Q: What does r2SCAN+rVV10 give for wz-ZnO:Li,Al with 8.33% Li and 8.33% Al as percentages of all cation sites (stress-free, single Zn40Li4Al4O48 special quasirandom structure, collective polarization reversal through the hexagonal-BN-like intermediate) (remark: this method missed its lab check; real films switch at far lower fields)?
A: The intrinsic coercive field from the maximum slope of the switching path, forward is 14.5 MV/cm and the backward intrinsic coercive field (maximum-slope estimate from the switching path) is 14.0 MV/cm.

Task: estimate the r2SCAN+rVV10 result for polar orthorhombic (Pca21) HfO2 with Ce on 12.5% of the cation sites ((001) film at -2% biaxial strain, one quasi-random Hf28Ce4O64 cell, uniform polarization reversal through the tetragonal structure) (remark: this method missed its lab check; real films switch at far lower fields).
Answer: intrinsic coercive field from the maximum slope of the switching path, forward 14.8 MV/cm and backward intrinsic coercive field (maximum-slope estimate from the switching path) 14.0 MV/cm

Task: estimate the r2SCAN+rVV10 result for vacancy-compensated Sc-doped Pca2₁ Hf0.5Zr0.5O2, Sc on 12.5% of cation sites and vacancies on 3.12% of O sites ((001) film with ε_xx = ε_yy = +2% in the film plane, one Hf14Zr14Sc4O62 SQS supercell, homogeneous reversal, former spacer layers carrying the polarization afterwards and former polar layers acting as spacers) (remark: this method missed its lab check; real films switch at far lower fields).
Answer: intrinsic coercive field from the maximum slope of the switching path, forward 18.8 MV/cm and backward intrinsic coercive field (maximum-slope estimate from the switching path) 12.7 MV/cm